Calculated properties

| crystal | space group | functional | result |
|---|---|---|---|
| Br6 Ca3 Cl2 Na2 | R-3m, No. 166 | r²SCAN with spin–orbit coupling | spin splitting ΔEVB 0.00 meV; valence-band spin-splitting coefficient α 0.00 eV Å; conduction-electron spin splitting 0.00 meV; linear spin-splitting coefficient of the conduction band 0.00 eV Å |
| C10H8O2 | P-1, No. 2 | r²SCAN with spin–orbit coupling | spin splitting ΔEVB 0.00 meV; valence-band spin-splitting coefficient α 0.00 eV Å; conduction-electron spin splitting 0.00 meV; linear spin-splitting coefficient of the conduction band 0.00 eV Å |
| C13H16N4O5 | Cc | r²SCAN with spin–orbit coupling | spin splitting ΔEVB 0.00 meV; conduction-electron spin splitting 0.00 meV |
| KAgAl2Cl8 | R-3 | r²SCAN with spin–orbit coupling | spin splitting ΔEVB 0.00 meV; valence-band spin-splitting coefficient α 0.00 eV Å; conduction-electron spin splitting 0.00 meV; linear spin-splitting coefficient of the conduction band 0.00 eV Å |
| Au1 Br1 Cs4 F2 | I4/mmm, No. 139 | r²SCAN with spin–orbit coupling | spin splitting ΔEVB 0.00 meV; valence-band spin-splitting coefficient α 0.00 eV Å; ΔSO (conduction band) 0.50 eV; conduction-electron spin splitting 0.00 meV; linear spin-splitting coefficient of the conduction band 0.00 eV Å |
| C6H4N3NaO3S | P2_1/c, No. 14 | r²SCAN with spin–orbit coupling | spin splitting ΔEVB 0.00 meV; valence-band spin-splitting coefficient α 0.00 eV Å; conduction-electron spin splitting 0.00 meV; linear spin-splitting coefficient of the conduction band 0.00 eV Å |
| Al1 Cl4 | C2/m, No. 12 | r²SCAN with spin–orbit coupling | spin splitting ΔEVB 0.00 meV; valence-band spin-splitting coefficient α 0.00 eV Å; conduction-electron spin splitting 0.00 meV; linear spin-splitting coefficient of the conduction band 0.00 eV Å |
| As4 Ba2 Na4 Sr1 | Immm, No. 71 | r²SCAN with spin–orbit coupling | spin splitting ΔEVB 0.00 meV; valence-band spin-splitting coefficient α 0.00 eV Å; conduction-electron spin splitting 0.00 meV; linear spin-splitting coefficient of the conduction band 0.00 eV Å |